Simulation summary

We ran r²SCAN on aluminium oxyfluoride [Pnma] and found that its formation energy is -3.52 eV atom⁻¹.
We ran r²SCAN on PtBe5 [F-43m] (remark: may be too low, without LO-TO splitting) and found that its highest lattice vibrational frequency is 886 cm-1.
We ran r2SCAN with spin–orbit coupling on electrons in Ba5TeSe4 [Immm] and found that its S (900 K, doping 1e+18 cm⁻³) is -640 uV/K, its S (900 K, doping 1e+19 cm⁻³) is -442 uV/K, its S (900 K, doping 1e+20 cm⁻³) is -249 uV/K and its S (900 K, doping 1e+21 cm⁻³) is -91 uV/K.
We ran r²SCAN on strontium thioaluminate [Fddd] (at a temperature of 600 K) and found that its median speed of the phonons responsible for heat conduction along the easiest heat-flow direction is 2.2 km s⁻¹ and its median heat-carrier lifetime in the most thermally conductive direction is 7.7 ps.